crystal  space group  case  functional  remark  result
C8 Mo1 Si5 W2  R3m  -  r²SCAN+SOC  -  density of states within about 0.4 eV of the Fermi level 0.308 states/eV per atom
zinc molybdate  P2/c  tungsten incorporated on the zinc sublattice, site fraction 1/4  BEEF-vdW  doubtful: it includes the strain energy of another functional's geometry  substitution energy 0.70 eV
In4AlP2As3  Cm  (010) surface, 6.3 Å film  DFT (LDA)  -  theoretical smallest direct gap 0.768 eV
(11-20) Ge4 Pd3 surface  R-3m  t<sub>film</sub> = 9.8 Å  vdW-DF3-opt1  -  work function 4.79 eV
Pb5 Se1 Sn3 Te7  Cm  neutral tin-site vacancy (site 1 of 3), supercell size: 48 atoms, reference: pure elements  DFT-PBEsol  doubtful  formation energy 1.33 eV
Ag1 Au4 Ga2 La1  R-3m  lithium incorporated on the silver sublattice, site fraction 1/4  hybrid DFT (HSE06)  doubtful  density of states within about 0.4 eV of the Fermi level 0.294 states/eV per atom
WN2  P6422  -  HISS  -  theoretical smallest direct gap 2.222 eV
Mg3 Pd2 Pt1 Y3  P-62m  -  PET-OMat-S (machine-learned potential)  -  volume 21.8 Å³ per atom